Computed values

r2SCAN gives the complex formed by C replacing S and Re replacing Mo in 2H-moly disulfide (P6_3/mmc) (2H polytype, at the measured lattice, charge -1, atom: Re with 1 C at 1.97 Å and 5 S at 2.40 to 2.41 Å, part of the defect) a Re Bader charge q (ground state) of 1.06 e. r2SCAN gives an extra Re atom in amorphous MoN (relaxed from the largest voids, mean over sites) (remark: a learned potential made the glass) an electrons lost by Re at the lowest-barrier hop's transition state (Bader analysis) of 1.10 e, a Bader volume of Re at the saddle point of the lowest-barrier hop of 14.2 Å^3, a local moment on the Re atom at the top of the lowest migration barrier of 0 Bohr magnetons and a nearest-neighbour distance of Re at the saddle point of the lowest-barrier hop of 1.96 Å. r2SCAN predicts that Re migration by the vacancy mechanism in TiSi (Pnma) (on Ti's site, paired with a vacancy of Ti, axes b < c < a) has a Bader charge on Re at the saddle point of -0.81 e, a μ(Re) at the transition state of 0 Bohr magnetons, a defect relaxation volume in the saddle-point configuration of 4.9 Å^3, a shortest Re–Si separation in the transition-state geometry of 2.32 Å and a shortest Re–Ti separation in the transition-state geometry of 2.55 Å. r2SCAN predicts that Re on Mo's site in Mo3Si (Pm-3n) has a net Bader charge of rhenium of -0.55 e, a local magnetic moment on Re of 0 Bohr magnetons, a V_rel of -0.8 Å^3, a shortest Re-Mo interatomic distance of 2.46 Å and a shortest Re-Si interatomic distance of 2.72 Å. r2SCAN gives the complex formed by Re replacing W and a Se vacancy in 2H-tungsten(IV) selenide (2H polytype, at the measured lattice, charge +1, atom: Re with 5 Se at 2.47 to 2.51 Å and 2 W at 3.07 Å, part of the defect) a Re Bader charge q (ground state) of 0.41 e. r2SCAN gives Re migration by the vacancy mechanism in RhAl (Pm-3m) (on Rh's site, paired with a vacancy of Rh) a net atomic charge of Re from Bader analysis, lowest-energy state of -3.04 e, a Re magnetic moment in the lowest-energy configuration of 0 Bohr magnetons, a ground-state relaxation volume of -2.6 Å^3, a minimum Re-Al distance in the ground state of 2.56 Å and a minimum Re-Rh distance in the ground state of 3.01 Å. r2SCAN predicts that Re replacing Al in AlOs (Pm-3m) has a net Bader charge of rhenium of 0.51 e, a local magnetic moment on Re of 0 Bohr magnetons, a V_rel of 2.9 Å^3, a shortest Re-Os interatomic distance of 2.60 Å and a shortest Re-Al interatomic distance of 3.02 Å.